{"compound": "orthorhombic TaMo₂Te₅I", "space_group": "Pmmn", "system": "orbitals: I Mo Ta Te", "method": "r2SCAN+rVV10", "contribution of molybdenum d orbitals to the bottom of the conduction band of an isolated single layer [%]": 71, "Ta s contribution to the monolayer conduction band minimum [%]": 2, "contribution of tantalum d orbitals to the bottom of the conduction band of an isolated single layer [%]": 8, "Te s contribution to the monolayer conduction band minimum [%]": 0.00, "monolayer CBM Te(p) fraction [%]": 13}